{"formula": "IGZO (InGaZnO₄)", "sg": "P2/m", "case": "defect pair of nitrogen incorporated on the oxygen sublattice and a fluorine interstitial, with its cations ordered, in its lowest form at each charge", "xc": "DD-r²SCAN", "remark": "the pair may not be bound; its two charges lie on unlike sites or axes; not checked against measurements", "transition level above valence band (-1/-2) [eV]": 3.25, "pressure coefficient of the transition level's height above the valence band (-1/-2) [meV/GPa]": -2, "pressure coefficient of the transition level's depth below the conduction band (-1/-2) [meV/GPa]": 25}
{"formula": "RuCpEt(CO)2 adsorbed on bare Ru(0001)", "case": "coverage 0.99 per nm², intact", "xc": "r²SCAN+rVV10", "remark": "at best metastable, as a reacted form is lower in r2SCAN+rVV10", "shortest bond from adsorbate C to surface Ru [Å]": 2.04, "shortest bond from adsorbate O to surface Ru [Å]": 2.13, "largest change in Ru-C bond length on adsorption [Å]": 0.146, "largest change in C-O bond length on adsorption [Å]": 0.102, "largest change in C-C bond length on adsorption [Å]": 0.021}
{"formula": "alpha-quartz silica", "sg": "P3₂21", "case": "defect pair of aluminum incorporated on the silicon sublattice and fluorine incorporated on the oxygen sublattice, charge -1, spin 1/2, about C1 symmetry, nucleus: Al with 3 O at 1.71 to 1.73 Å and 1 F at 1.76 Å, part of the defect, 2.97 Å from the atom with the most spin", "xc": "PBEsol on HSE06 geometries", "remark": "this charge is never the stable one", "quadrupole coupling eQVzz/h of ²⁷Al [MHz]": 7.23, "net spin on the atom (in its Voronoi cell) [electrons]": 0.045}
{"formula": "initially unpassivated, dimerized silicon (100) in the buckled p(2×2) structure, after adsorbing 3.4 hydrogen atoms per nm²", "case": "1.18 nm² cell", "xc": "r²SCAN+rVV10", "mean Bader charge before the modification (surface Si bonded to 1 H of the added atoms) [e]": -0.01, "mean Bader charge after the modification (surface Si bonded to 1 H of the added atoms) [e]": 0.70, "mean length of the intact back bonds to Si before the modification (surface Si bonded to 1 H of the added atoms) [Å]": 2.352, "mean length of the intact back bonds to Si after the modification (surface Si bonded to 1 H of the added atoms) [Å]": 2.374}
{"formula": "reaction TaI5(g) + 2 SiCl4(g) + 13/2 H2(g) → TaSi2(s) + 8 HCl(g) + 5 HI(g)", "xc": "optB88-vdW//rev-vdW-DF2", "remark": "this method missed its lab check, putting depositions too far uphill", "electronic reaction energy [eV]": 8.84, "reaction free energy with each gas at 1 bar (200 °C) [eV]": 6.00, "reaction free energy with each gas at 1 bar (300 °C) [eV]": 5.44, "reaction free energy with each gas at 1 bar (400 °C) [eV]": 4.88}
{"formula": "bare (001) surface of C54-TiSi₂", "case": "reacted RuO4 (split into O3Ru (on Si and Ti) and O (on Si and Ti)), coverage 0.64 per nm²", "xc": "r²SCAN on r²SCAN+rVV10 geometries", "remark": "the thin slab distorts; the surface is metastable, as it has a lower form; other products may be lower", "work function with the adsorbate [eV]": 4.39}
{"formula": "one Rh atom on free-standing monolayer 1H-MoS₂ with O substituting both S atoms of one column", "case": "where it lands", "xc": "r²SCAN+rVV10", "Bader charge of Rh [e]": 0.38, "Hirshfeld moment of Rh [μB]": 0.91, "net spin moment [μB]": 1, "shortest Rh-O distance [Å]": 2.22, "shortest Rh-S distance [Å]": 2.25, "shortest Rh-Mo distance [Å]": 2.66}
{"formula": "reaction AlH2(acac)* → AlH(acac)* + H* on Ir(111)", "case": "acac: acetylacetonate", "xc": "optB88-vdW//rev-vdW-DF2", "remark": "the same calculation in rev-vdW-DF2 missed its lab check; a bond is so stretched that an adsorbate may be little more than its pieces", "activation barrier from the adsorbed reactant [eV]": 0.08}
{"formula": "the reaction SiBr3* → SiBr2* + Br* on Si-terminated tetragonal MoSi2(112)", "xc": "rev-vdW-DF2", "remark": "not checked against measurements", "reaction energy (each species adsorbed separately) [eV]": -0.42}
{"formula": "gaseous InMe(OSiH3)", "case": "name: methyl(siloxo)indium", "xc": "ωB97X-D3(BJ)", "Hirshfeld charge on the In atom [e]": 0.52, "Hirshfeld charge on the methyl ligand [e]": -0.11, "Hirshfeld charge on the siloxo ligand [e]": -0.40, "Hirshfeld spin population on the In atom": 0.64, "Hirshfeld spin population on the methyl ligand": 0.27, "Hirshfeld spin population on the siloxo ligand": 0.09}
{"formula": "CH₂CCH₂_ads → CH₂CCH_ads + H_ads on silicon-terminated NiSi₂(111)", "xc": "optB88-vdW//rev-vdW-DF2", "remark": "the same calculation in rev-vdW-DF2 missed its lab check", "activation barrier from the adsorbed reactant [eV]": 1.59, "energy of the transition state relative to the gas-phase reactant [eV]": -0.39}
{"formula": "unmodified (001) face of monoclinic-phase HfO₂", "case": "etch step CCl4(g) → CCl3 (near the surface, with no covalent bond to it) + Cl (on 2 Hf), where the CCl3 is held as a cation (CCl4 breaking its C-Cl bond), 1.06 nm² cell", "xc": "r²SCAN+rVV10", "remark": "not checked against measurements; the surface is metastable, as it has a lower form", "adsorption energy before reaction (negative if bound) [eV]": -0.68}
{"formula": "pentamolybdenum trisilicide (Mo₅Si₃)", "sg": "I4/mcm", "case": "interstitial molybdenum", "xc": "r²SCAN + transition-state theory with r²SCAN vibrations", "remark": "this method missed its lab check on diffusion in compounds; its lowest form is Mo on Si's site plus Si interstitial", "log10 of the defect's own diffusion coefficient in cm²/s at 300 °C (along c)": -15.0}
{"formula": "α-Al₂O₃(0001) (hydroxylated, 15.3 μ-OH/nm²)", "case": "ordered monolayer of the silanetriol C8H20O3Si (O-H* + R-Si(OH)3 → O-Si(OH)2R* + H2O, R = octyl)", "xc": "r²SCAN+rVV10 on rev-vdW-DF2 geometries", "remark": "this kind of calculation missed its lab check; the silanes aren't cross-linked", "packing density with the lowest energy per molecule (out of 3.41 and 5.11) [molecules/nm²]": 3.41}
{"formula": "an adatom of Pt on free-standing monolayer 1T-PtSe2", "xc": "rev-vdW-DF2", "remark": "not checked against measurements", "formation energy when neutral (from fcc Pt) [eV]": 2.32, "formation energy when neutral (Pt-rich) [eV]": 2.32, "formation energy when neutral (Se-rich) [eV]": 3.19}
{"formula": "decomposition CH₃CH₂CH₃* → CH₃CHCH₃* + H* over Al-terminated γ-TiAl(110)", "xc": "optB88-vdW//rev-vdW-DF2", "remark": "the same calculation in rev-vdW-DF2 missed its lab check", "activation barrier from the adsorbed reactant [eV]": 1.53, "energy of the transition state relative to the gas-phase reactant [eV]": 1.21}